According to LDA, V₁₁Ru (No. 12) has a DOS within ~0.4 eV of EF of 1.334 states/eV per atom.